Simulation summary

cubic MnCu3LiSe4 [P-43m, No. 215] by DFT (r2SCAN) -> states at the Fermi level 0.41 per eV per atom
monoclinic ordered Y3SnTe0.5Se1.5 [C2/m, No. 12] by r²SCAN+rVV10 -> states at the Fermi level 0.30 per eV per atom
rhombohedral BiPd2Sr [R-3m, No. 166] by r²SCAN+rVV10 -> states at the Fermi level 0.53 per eV per atom
NdRu4Sb12 [Im-3] by DFT (r2SCAN) -> states at the Fermi level 0.51 per eV per atom
tetragonal Mn2YLaSi2 [P4mm, No. 99] by DFT (r2SCAN) -> states at the Fermi level 0.53 per eV per atom
tetragonal dimagnesium silicide (Mg2Si) [P4/nmm, No. 129] by DFT (r2SCAN) -> states at the Fermi level 0.28 per eV per atom
tetragonal AlZn2Mg5Ca2 [P4/mbm, No. 127] by DFT (r2SCAN) -> states at the Fermi level 0.47 per eV per atom
Sr2Pd4InAs3 [P-4m2] by DFT (r2SCAN) -> states at the Fermi level 0.54 per eV per atom
orthorhombic IrNiZr2 [Pmn2_1, No. 31] by DFT (r2SCAN) -> states at the Fermi level 0.84 per eV per atom
monoclinic Ga3CuLa3 [C2/m, No. 12] by DFT (r2SCAN) -> states at the Fermi level 0.55 per eV per atom
monoclinic PdCo2Y4 [Cm, No. 8] by DFT (r2SCAN) -> states at the Fermi level 0.69 per eV per atom
BaAuAl [P4/nmm] by DFT (r2SCAN) -> states at the Fermi level 0.56 per eV per atom
cubic Ta2Zr [Fd-3m, No. 227] by DFT (r2SCAN) -> states at the Fermi level 1.88 per eV per atom
tetragonal Pd12Mn3Sb [P4/mmm, No. 123] by DFT (r2SCAN) -> states at the Fermi level 0.60 per eV per atom
hexagonal Ir2RhMg3Y3 [P-62m, No. 189] by DFT (r2SCAN) -> states at the Fermi level 0.49 per eV per atom
tetragonal Al3Au4CuY2 [P-4m2, No. 115] by DFT (r2SCAN) -> states at the Fermi level 0.53 per eV per atom